First-principles data

Calculations on Al on Si's site next to Au on Si's site in diamond cubic Si in Fd-3m (charge -1, spin 1/2, about Cs symmetry, nucleus: Au with 3 Si at 2.36 to 2.40 Å and 1 Al at 2.53 Å, part of the defect, 2.4 Å from the atom with the most spin) with HSE06 hybrid DFT (remark: transition-metal guests' couplings missed their lab check; the orbital term is left out, and may be large) yield a ¹⁹⁷Au Fermi contact term a<sub>iso</sub> of -38.8 MHz and a ¹⁹⁷Au hyperfine anisotropy parameter (A<sub>∥</sub> − a<sub>iso</sub>)/2 of 19.3 MHz.